## Fe5Nb2O12 [P1]
r2SCAN+U results
volumetric mass density: 5.14 g/cm^3

## PbBiO2Cl [Cmcm]
r²SCAN results
volumetric mass density: 8.13 g/cm^3
energy relative to competing phases: -65 meV atom⁻¹
cohesive energy Ec: 3.85 eV atom⁻¹
experimental value: density = 8.24 g/cm³ (perite, X-ray cell)

## tetragonal Li5OCl3 [P4/mmm, #123]
r²SCAN results
volumetric mass density: 2.06 g/cm^3
energy relative to competing phases: 17 meV atom⁻¹
cohesive energy Ec: 3.65 eV atom⁻¹

## orthorhombic InVBr3 [Cmcm, #63]
r2SCAN+rVV10 results
volumetric mass density: 4.72 g/cm^3
cohesive energy Ec: 3.44 eV atom⁻¹

## tetragonal TlBiFe2O5 [P4/mmm, #123]
r2SCAN+U results
volumetric mass density: 8.39 g/cm^3

## tetragonal Ta8W3Re5S2 [P4mm, #99]
r²SCAN results
volumetric mass density: 16.66 g/cm^3
energy relative to competing phases: 71 meV atom⁻¹
cohesive energy Ec: 7.76 eV atom⁻¹
total DOS at the Fermi energy: 0.44 per eV per atom

## rhombohedral B3AsS2 [R3m, #160]
r²SCAN results
volumetric mass density: 3.33 g/cm^3
energy relative to competing phases: 120 meV atom⁻¹
cohesive energy Ec: 4.80 eV atom⁻¹

## orthorhombic Cs2VO3 [Cmcm, #63]
r2SCAN+U results
volumetric mass density: 5.21 g/cm^3